Simulation summary

Al3As2Sb (I-4m2)
functional: DFT (PBEsol)
lowest zone-center optical phonon frequency (negative if imaginary): 67.75 1/cm

Mo3WN2 (Pmm2), uniaxially strained by +2% along [001]
functional: DFT (r2SCAN)
lowest zone-center optical phonon frequency (negative if imaginary): 125.4 1/cm

In4AlAs4Sb (R3m), under +1.5% shear between [1-100] and [11-20]
functional: DFT (r2SCAN)
lowest zone-center optical phonon frequency (negative if imaginary): 32.15 1/cm

Ta3Nb4 (I4/mmm), -1.6% equibiaxial strain in (001)
functional: DFT (PBEsol)
lowest zone-center optical phonon frequency (negative if imaginary): 41.19 1/cm

HfTiAu2 (P4mm), at 10 GPa
functional: DFT (PBEsol)
lowest zone-center optical phonon frequency (negative if imaginary): 113.2 1/cm

D03 Fe3Ge, uniaxially strained by -2.4% along [111]
functional: MACE-MPA-0 (machine-learned potential)
lowest zone-center optical phonon frequency (negative if imaginary): 194.3 1/cm

Sc5AgS8 (F-43m)
functional: PET-OMAD-S+D3(BJ) (machine-learned potential)
lowest zone-center optical phonon frequency (negative if imaginary): 76.83 1/cm
isotropic average of the lattice thermal conductivity tensor at room temperature: 2.055 W/(m·K)
κ_l,avg (300 K, no isotope scattering): 2.059 W/(m·K)

CsLiSnBr4Cl2 (C2), (001)-plane biaxial strain: -3%, cell clamped out of plane
functional: PET-MAD-S 1.6 (machine-learned potential)
lowest zone-center optical phonon frequency (negative if imaginary): 30.10 1/cm

Y2In2AlN5 (R-3m)
functional: hybrid DFT (HSE06)
lowest zone-center optical phonon frequency (negative if imaginary): 78.51 1/cm

LuCdPO (R-3m)
functional: DFT (PBEsol)
lowest zone-center optical phonon frequency (negative if imaginary): 73.51 1/cm

MgNaAgSnS4 (I-4), +2.4% axial strain along [001] at fixed cross-section
functional: DFT (PBEsol)
lowest zone-center optical phonon frequency (negative if imaginary): 51.69 1/cm
average high-frequency dielectric constant: 5.607
n_avg (long-wavelength limit, mean over directions): 2.368

TaSi (Pnma), -0.5% uniaxial strain along [001]
functional: hybrid DFT (HSE06)
lowest zone-center optical phonon frequency (negative if imaginary): 103.0 1/cm

CoCu5 (Cmmm), cell parameters taken from PdCu5
functional: EAM (force field)
lowest zone-center optical phonon frequency (negative if imaginary): 116.9 1/cm

FrYSe2 (R-3m), uniaxially strained by -0.8% along [11-20]
functional: DFT (PBEsol)
lowest zone-center optical phonon frequency (negative if imaginary): 48.57 1/cm

BaTa2As2O11 (R-3m)
functional: DFT (r2SCAN)
lowest zone-center optical phonon frequency (negative if imaginary): -82.47 1/cm
average high-frequency dielectric constant: 3.595
n_avg (long-wavelength limit, mean over directions): 1.896
optical anisotropy Δn (n_e − n_o): -0.083

In2O3 (C2/m), -3% uniaxial strain along [100]
functional: hybrid DFT (HSE06)
lowest zone-center optical phonon frequency (negative if imaginary): 55.83 1/cm

LiSrP (P-6m2), +1.2% equibiaxial strain in (11-20)
functional: DFT (PBEsol)
lowest zone-center optical phonon frequency (negative if imaginary): 118.2 1/cm

SrPtCuZn (R3m), +2.4% uniaxial strain along [1-100]
functional: DFT (PBEsol)
lowest zone-center optical phonon frequency (negative if imaginary): 66.09 1/cm

WPt (P4/nmm)
functional: PET-OMAD-S (machine-learned potential)
lowest zone-center optical phonon frequency (negative if imaginary): 45.30 1/cm

Mg3ZrSc2Pd6 (Immm)
functional: DFT (r2SCAN)
lowest zone-center optical phonon frequency (negative if imaginary): 61.03 1/cm

Na2H2ClF3 (Pm), +4.5% equibiaxial strain in (001)
functional: MACE-MPA-0 (machine-learned potential)
lowest zone-center optical phonon frequency (negative if imaginary): 55.67 1/cm

AlGa3N3As (Cm), cell parameters taken from AlGa3N3P
functional: DFT (r2SCAN)
lowest zone-center optical phonon frequency (negative if imaginary): 79.48 1/cm

Na2ZnSnCl6 (R3)
functional: DFT (r2SCAN)
lowest zone-center optical phonon frequency (negative if imaginary): 58.79 1/cm

Ni4BC (P4/mmm)
functional: PET-OMat-S (machine-learned potential)
lowest zone-center optical phonon frequency (negative if imaginary): 76.09 1/cm